At the BLYP level, ordered Hf1.5Zr0.5InC (#156) shows a formation energy of -0.73 eV/atom.

At the DFT (r2SCAN) level, ordered Cs0.5RbK0.5S (#115) (+1.2% uniaxial strain along [100]) shows a volume of 39.6 Å³/atom.

At the DFT-PBEsol level, SrCaMgPSb (Cmc21) shows a hole mass (harmonic mean over directions) of 0.442 m_e, a shear modulus (Hill average) of 26.44 GPa, a Young's modulus (Hill average) of 65.70 GPa, a Poisson's ratio (Hill average) of 0.242 and a longitudinal speed of sound in a polycrystal of 4.617 km/s.

According to BEEF-vdW, In2NiPd (#225) (remark: without LO-TO splitting) has a highest zone-center phonon frequency of 144 cm-1.

According to DFT-PBEsol, Na2TiTeO6 (R3) (-0.8% biaxial strain in the (0001) plane) has an energy relative to the unstrained cell of 1.422 meV/atom and a mean in-plane stress, positive in tension of -2.299 GPa.

According to DFT (r2SCAN), Ag2Ca3Ga (#65) has a theoretical band gap of 0.00 eV.

According to hybrid DFT (HSE06), Sc4PAs3 (Cmmm) (-1.5% uniaxial strain along [010]) has a volume of 19.8 Å³/atom.

According to DFT-PBEsol, O3Sr2Zn (#71) has a formation energy of -2.31 eV/atom.

According to DFT-PBEsol, Al2B4Cr3Mn (#8) has a formation energy of -0.52 eV/atom.

According to SevenNet-l3i5 (machine-learned potential), Al2NiPt (#123) (-1.6% uniaxial strain along [001]) (remark: doubtful: it relaxed to a cell whose proportions differ from the given one's by over 8%) has a lowest optical phonon at the zone centre (negative if imaginary) of 33.17 cm⁻¹.

At the hybrid DFT (HSE06) level, CN2Ta3V3 (#156) shows a density of states within about 0.2 eV of the Fermi level of 0.387 states/eV per atom.

At the DFT (r2SCAN) level, CsNaMoCl6 (P312) (-2.4% biaxial strain in the (0001) plane) shows a lowest optical phonon at the zone centre (negative if imaginary) of 20.13 cm⁻¹.

According to DFT (r2SCAN), Li3Zn (P63/mmc) has a volume of 16.6 Å³/atom.

According to DFT-PBEsol, ordered In0.25Al0.75N (#38) (-1.6% uniaxial strain along [100]) has an energy relative to the unstrained cell of 2.489 meV/atom and a uniaxial stress, positive in tension of -4.269 GPa.

According to rVV10, AgBrCl (#11) has a volume of 26.3 Å³/atom.

At the DFT-PBEsol level, Mo5Pt (#65) (on the lattice of V5Pt) shows a theoretical band gap of 0.00 eV.